{"formula": "anti-CdI2-type dititanium oxide", "case": "+0.5% strain applied along the [0001] axis", "xc": "DFT (r2SCAN)", "lattice constant a [Å]": 2.954, "c-axis lattice parameter [Å]": 4.844, "mass per unit volume [g/cm³]": 5.070, "⟨dNN⟩ [Å]": 2.148, "min. O–1NN distance [Å]": 2.148, "distance from O to its farthest first-shell neighbor [Å]": 2.148, "lab value": "unstrained Ti2O (hexagonal, P-3m1): a = 2.959, c = 4.845 Å, density 5 g/cm³ (X-ray density)"}
{"formula": "BI3", "sg": "P63/m", "case": "at 8 GPa", "xc": "HSE06+D3", "lattice constant a [Å]": 6.335, "c-axis lattice parameter [Å]": 6.231, "mass per unit volume [g/cm³]": 6.004, "⟨dNN⟩ [Å]": 2.080, "min. I–1NN distance [Å]": 2.080, "distance from I to its farthest first-shell neighbor [Å]": 2.080, "lab value": "BI3 (P63/m) at ambient pressure: density 3.96 g/cm³ (298 K); BI3 (hexagonal, P63/m) at ambient pressure: a = 7, c = 7.46 Å (powder, Debye-Scherrer X-ray diffraction)"}
{"formula": "MgCd2SeTe2", "sg": "Immm", "xc": "DFT (PBEsol)", "lattice constant a [Å]": 4.144, "b-axis lattice constant [Å]": 5.816, "c-axis lattice parameter [Å]": 12.50, "mass per unit volume [g/cm³]": 6.431, "⟨dNN⟩ [Å]": 2.867}
{"formula": "Zr2Ti2MoC4", "sg": "Cm", "case": "biaxially strained by -3% in the (001) plane", "xc": "DFT (r2SCAN)", "lattice constant a [Å]": 9.627, "b-axis lattice constant [Å]": 4.448, "c-axis lattice parameter [Å]": 6.948, "mass per unit volume [g/cm³]": 6.496, "⟨dNN⟩ [Å]": 2.109, "min. C–1NN distance [Å]": 2.057}
{"formula": "YZnGa", "sg": "Imm2", "xc": "DFT (PBEsol)", "lattice constant a [Å]": 4.347, "b-axis lattice constant [Å]": 7.100, "c-axis lattice parameter [Å]": 7.500, "mass per unit volume [g/cm³]": 6.428, "⟨dNN⟩ [Å]": 2.686, "min. Y–1NN distance [Å]": 2.996}
{"formula": "IrCo5Ni", "sg": "I4mm", "xc": "DFT (PBEsol)", "lattice constant a [Å]": 2.537, "c-axis lattice parameter [Å]": 24.02, "mass per unit volume [g/cm³]": 11.72, "⟨dNN⟩ [Å]": 2.453}
{"formula": "CrPt5", "sg": "P4/mmm", "xc": "DFT (PBEsol)", "lattice constant a [Å]": 2.707, "c-axis lattice parameter [Å]": 11.77, "mass per unit volume [g/cm³]": 19.79, "⟨dNN⟩ [Å]": 2.655, "min. Pt–1NN distance [Å]": 2.602, "distance from Pt to its farthest first-shell neighbor [Å]": 2.834}
{"formula": "TaWMo2Co12", "sg": "P-6m2", "case": "+1% biaxial strain in the (0001) plane", "xc": "DFT (r2SCAN)", "lattice constant a [Å]": 5.125, "c-axis lattice parameter [Å]": 8.133, "mass per unit volume [g/cm³]": 11.34, "⟨dNN⟩ [Å]": 2.487, "min. W–1NN distance [Å]": 2.529, "distance from W to its farthest first-shell neighbor [Å]": 2.563}
{"formula": "Sc2GeTe4", "sg": "I-4m2", "xc": "DFT (r2SCAN)", "lattice constant a [Å]": 5.908, "c-axis lattice parameter [Å]": 11.72, "mass per unit volume [g/cm³]": 5.465, "⟨dNN⟩ [Å]": 2.909}
{"formula": "CoGa2O6", "sg": "Pnnm", "case": "no spin", "xc": "DFT (r2SCAN)", "lattice constant a [Å]": 4.319, "b-axis lattice constant [Å]": 4.935, "c-axis lattice parameter [Å]": 8.353, "mass per unit volume [g/cm³]": 5.492, "⟨dNN⟩ [Å]": 1.849}
{"formula": "Ta2W9Mo", "sg": "P-3m1", "case": "biaxially strained by +1.6% in the (11-20) plane", "xc": "DFT (r2SCAN)", "lattice constant a [Å]": 4.542, "c-axis lattice parameter [Å]": 11.26, "mass per unit volume [g/cm³]": 17.71, "⟨dNN⟩ [Å]": 2.744, "min. Mo–1NN distance [Å]": 2.739, "distance from Mo to its farthest first-shell neighbor [Å]": 2.796}
{"formula": "PdCu2", "sg": "C2/m", "case": "at 16 gigapascals", "xc": "DFT (r2SCAN)", "lattice constant a [Å]": 9.029, "b-axis lattice constant [Å]": 2.673, "c-axis lattice parameter [Å]": 6.184, "mass per unit volume [g/cm³]": 11.04, "⟨dNN⟩ [Å]": 2.444, "mean distance between the palladium site and the 12 closest atoms [Å]": 2.613}
{"formula": "CoHgF2", "sg": "R-3m", "case": "parallel spin configuration", "xc": "DFT (PBEsol)", "lattice constant a [Å]": 2.930, "c-axis lattice parameter [Å]": 23.98, "mass per unit volume [g/cm³]": 8.311, "⟨dNN⟩ [Å]": 2.249}
{"formula": "HfZr3STe7", "sg": "P3m1", "case": "-1.6% biaxial strain in the (0001) plane", "xc": "r²SCAN+D3(BJ)", "lattice constant a [Å]": 3.874, "c-axis lattice parameter [Å]": 26.83, "mass per unit volume [g/cm³]": 6.560, "⟨dNN⟩ [Å]": 2.829, "min. Hf–1NN distance [Å]": 2.860, "distance from Hf to its farthest first-shell neighbor [Å]": 2.860}
{"formula": "HfTiV2N4", "sg": "Pmm2", "xc": "DFT (r2SCAN)", "lattice constant a [Å]": 3.025, "b-axis lattice constant [Å]": 4.276, "c-axis lattice parameter [Å]": 6.006, "mass per unit volume [g/cm³]": 8.213, "⟨dNN⟩ [Å]": 2.081, "min. Ti–1NN distance [Å]": 2.057}
{"formula": "In2Ga2STe5", "sg": "Cm", "xc": "hybrid DFT (HSE06)", "lattice constant a [Å]": 14.12, "b-axis lattice constant [Å]": 4.201, "c-axis lattice parameter [Å]": 12.26, "mass per unit volume [g/cm³]": 5.220, "⟨dNN⟩ [Å]": 2.599, "β angle of the conventional unit cell [°]": 114.6}